First-principles data

Sc3Al2N5 (I4/mmm); DFT (PBEsol); cell parameter a: 3.075 Å; c lattice constant: 21.59 Å
InGaAsBi (R3m, no. 160); DFT (PBE) (remark: doubtful); shear modulus (VRH average): 20.92 GPa; E$_{Hill}$: 53.81 GPa; single-crystal elastic constant C11: 72.40 GPa; single-crystal elastic constant C12: 29.19 GPa; single-crystal elastic constant C13: 22.98 GPa; single-crystal elastic constant C33: 82.53 GPa
Zr$_3$CN$_2$(10-10) (P-3m1, no. 164), 5.6 Å film; SevenNet-0 (machine-learned potential); specific surface energy: 2.2 J/m^2
α-cristobalite silicon dioxide(100), 12.6 Å film; HSE06@PBE; IP: 8.2 eV; vs observed: SiO2 (amorphous): ionisation energy = 9.4 eV
Mg$_3$CdZn$_2$O$_6$ (P3m1, no. 156), neutral cadmium on the zinc site ($\mathrm{Cd_{Zn}}$) (site 1 of 2), 36-atom cell, from the pure elements; DFT (PBE); formation energy E$_f$: 1.0 eV
LiC (Immm), Ga substituting for C, 1 in 16; DFT (PBE); cell parameter a: 3.688 Å; unit-cell parameter b: 4.931 Å; c lattice constant: 5.410 Å; per-atom volume change ΔV/V$_0$: 4.707 %
InGaAlAs$_3$(11-20) (P3m1, no. 156), 4.1 Å film; HSE06@PBE; IP: 5.7 eV
NbRu3 (P4/mmm), Cu substituting for Ru (site 2 of 2), under -1.6% of biaxial strain in the (001) plane, 1 in 24; DFT (PBEsol); cell parameter a: 3.788 Å; c lattice constant: 3.908 Å; average distance from the impurity site to the 12 nearest atoms: 2.704 Å; per-atom volume change ΔV/V$_0$: -0.287 %
Nb$_2$S$_5$(100) (C2, no. 5), 11.7 Å film; DFT (PBE); conduction band minimum below the vacuum level: 5.6 eV
MgCdZn$_2$O$_4$(010) (Cm, no. 8), 8.3 Å film; DFT (PBEsol); IP: 5.8 eV
ScCu$_2$InO$_4$(010) (C2/m, no. 12), 8.1 Å film; DFT (PBEsol); specific surface energy: 1.0 J/m^2
Ga$_2$AlP$_2$As(010) (Imm2, no. 44), 7.8 Å film; DFT (PBEsol); IP: 5.3 eV
Sc3AlN4 (R-3m), (11-20) surface, 6.3 Å film; DFT-LDA; calculated minimum direct band gap: 1.416 eV
CoPt, (001) film, about 9 Å thick ({311} on the underlying cubic axes), with Pd for the outermost Pt; DFT (PBEsol); work function Φ: 4.9 eV
HfZrTi$_4$N$_6$(100) (C2/m, no. 12), 13.8 Å film; DFT (PBEsol); specific surface energy: 3.0 J/m^2
ScLaBiFeO$_6$ (R3, no. 146); r2SCAN meta-GGA (remark: not the ground state); Debye temperature from elastic constants: 426.4 K
ordered Ge$_{1.5}$Si$_{1.5}$N$_4$ (C2, no. 5), gallium dopant on a silicon site ($\mathrm{Ga_{Si}}$) (site 2 of 2), 1 in 6; DFT (PBE) (remark: doubtful: it includes the strain energy of another functional's geometry); ΔE$_{sub}$: 2.6 eV
ordered SnS$_{0.5}$Se$_{1.5}$ (C2/m, no. 12); PBE+D3(BJ); formation energy: -0.4 eV/atom
copper monoselenide (CuSe) (Pmmn, no. 59), sheet, 2 layers; PBE+D3(BJ); cleaving energy: 0.6 J/m^2
MgAl2H8, sheet; DFT (PBEsol); IP: 7.7 eV
auric oxide (Au$_2$O$_3$) (Fdd2, no. 43), (010) surface plane, 12.8 Å film; BLYP; conduction band minimum below the vacuum level: 6.1 eV
TiSnO4 (Cmmm), (100) surface, 10.0 Å film; DFT (PBEsol); calculated minimum direct band gap: 0.835 eV
SnGeSSe$_3$ (P3m1, no. 156), tantalum dopant on a tin site ($\mathrm{Ta_{Sn}}$), under -1.6% of biaxial strain in the (0001) plane, 1 in 4; DFT-LDA (remark: doubtful: it includes the strain energy of another functional's geometry); ΔE$_{sub}$: -1.4 eV
PdNi7Ge4Si4 (Pm); r2SCAN+rVV10 (remark: doubtful: it includes the strain energy of another functional's geometry); formation energy: -0.4 eV/atom